First-principles data

α-cristobalite SiO2(101) with 4.9 single silanols per nm², band of the C-H stretch of CH bonded to two C and Ir (mixed with the antisymmetric C-H stretch of CH2 bonded to two C; 5 modes per cell) at the reacting site after the step O-H* + Ir(EtCp)(cod) → O-Ir(cod)* + EtCpH (cod = 1,5-cyclooctadiene), 1.6 nm² cell by DFT (PBEsol) (remark: another conformer than in r2SCAN+rVV10; the product may have lower forms) => average length of the stretching bonds 1.102 angstrom